First-principles data

[MACE-MPA-0 (machine-learned potential)] Na₂InSbI₃Br₃ (space group P1): transverse speed of sound in a polycrystal = 1.070 km/s, elastic Debye temperature = 104.9 K
[DFT-LDA] In2AlPSb2 (space group Cm): transverse speed of sound in a polycrystal = 2.383 km/s, elastic Debye temperature = 258.5 K
[BEEF-vdW] MgAs2P2 (space group P21/c): transverse speed of sound in a polycrystal = 2.966 km/s, elastic Debye temperature = 348.0 K
[HSE03] BaHOAt (space group C2/m): transverse speed of sound in a polycrystal = 0.978 km/s, elastic Debye temperature = 106.3 K
[GFN1-xTB (tight binding)] Al₄P₂AsSb (space group Pmm2): transverse speed of sound in a polycrystal = 2.898 km/s, elastic Debye temperature = 343.7 K
[rigid-ion Morse (force field)] MgZn3Ge2O8 (space group R-3m): transverse speed of sound in a polycrystal = 3.938 km/s, elastic Debye temperature = 604.4 K
[SevenNet-l3i5 (machine-learned potential)] Ce₂Co₂Si₅Ge (space group Amm2): transverse speed of sound in a polycrystal = 2.699 km/s, elastic Debye temperature = 355.3 K
[PET-MAD-S 1.6 (machine-learned potential)] MgCdSeS (space group P1): transverse speed of sound in a polycrystal = 1.960 km/s, elastic Debye temperature = 224.6 K
[DFT (PBEsol)] TiNbGe (space group Pmm2): transverse speed of sound in a polycrystal = 2.723 km/s, elastic Debye temperature = 359.9 K
[PET-MAD-S 1.6 (machine-learned potential)] TiMoSi (space group Ima2): transverse speed of sound in a polycrystal = 4.224 km/s, elastic Debye temperature = 567.5 K
[LDA+U] Co2P2SeS (space group P21): transverse speed of sound in a polycrystal = 4.681 km/s, elastic Debye temperature = 651.5 K
[r2SCAN meta-GGA] Ge₂SnTe₃S (space group Cm): transverse speed of sound in a polycrystal = 1.437 km/s, elastic Debye temperature = 155.2 K
[Stillinger-Weber (force field)] CdZn₂HgSTe₃ (space group Amm2): transverse speed of sound in a polycrystal = 1.868 km/s, elastic Debye temperature = 204.0 K
[DFT (PBEsol)] CsLuScF₇ (space group Amm2): transverse speed of sound in a polycrystal = 2.686 km/s, elastic Debye temperature = 356.1 K
[DFT (PBEsol)] RbK₂NaCl₄ (space group P2/m): transverse speed of sound in a polycrystal = 2.079 km/s, elastic Debye temperature = 222.8 K
[DFT (PBEsol)] InAl₂PAs₂ (space group I4̄m2): transverse speed of sound in a polycrystal = 2.955 km/s, elastic Debye temperature = 341.8 K
[PET-OMAD-S (machine-learned potential)] Hg₂Zn₂Se₃S (space group C2): transverse speed of sound in a polycrystal = 1.755 km/s, elastic Debye temperature = 202.2 K
[DFT (PBEsol)] Mg2PdO4 (space group Cmmm): transverse speed of sound in a polycrystal = 3.922 km/s, elastic Debye temperature = 585.7 K
[MACE-MPA-0 (machine-learned potential)] ZnIn2S2TeSe (space group P1): transverse speed of sound in a polycrystal = 1.897 km/s, elastic Debye temperature = 205.8 K
[DFT (PBEsol)] FrCsAgInCl6 (space group F-43m): transverse speed of sound in a polycrystal = 1.603 km/s, elastic Debye temperature = 175.9 K
[DFT (PBEsol)] Al₇P₅As₂ (space group R3m): transverse speed of sound in a polycrystal = 3.977 km/s, elastic Debye temperature = 477.0 K
[PBE0+SOC] Ba2SrIn3Sn3H3 (space group R3): transverse speed of sound in a polycrystal = 2.211 km/s, elastic Debye temperature = 245.5 K
[DFT (PBEsol)] SrCa₃Au₂Sb₂ (space group P4̄m2): transverse speed of sound in a polycrystal = 2.030 km/s, elastic Debye temperature = 225.9 K
[HSE06 hybrid DFT] RuC₂ (space group Immm): transverse speed of sound in a polycrystal = 4.972 km/s, elastic Debye temperature = 786.3 K
[DFT (PBEsol)] PtRh₃Cu₂Al₆ (space group I4mm): transverse speed of sound in a polycrystal = 2.944 km/s, elastic Debye temperature = 415.0 K
[MACE-MPA-0 (machine-learned potential)] Hf8Rh2AgAu (space group I4/mmm): transverse speed of sound in a polycrystal = 2.030 km/s, elastic Debye temperature = 251.6 K
[DFT (PBEsol)] WAlS4 (space group P21/c): transverse speed of sound in a polycrystal = 3.232 km/s, elastic Debye temperature = 408.3 K
[DFT (PBEsol)] Ag2B2Te3Se (space group C2): transverse speed of sound in a polycrystal = 1.891 km/s, elastic Debye temperature = 225.3 K
[DFT (PBEsol)] PbSi₅C₆ (space group Pmm2): transverse speed of sound in a polycrystal = 5.500 km/s, elastic Debye temperature = 802.8 K
[MACE-MPA-0 (machine-learned potential)] Cs₃RbPb₄Br₁₂ (space group Pm): transverse speed of sound in a polycrystal = 1.069 km/s, elastic Debye temperature = 103.7 K
[MACE-MPA-0 (machine-learned potential)] Ni₄Sn₅Ge₃ (space group P4̄3m): transverse speed of sound in a polycrystal = 1.927 km/s, elastic Debye temperature = 241.8 K
[DFT (PBEsol)] CrB-type VB (space group Cmcm): transverse speed of sound in a polycrystal = 6.522 km/s, elastic Debye temperature = 1032 K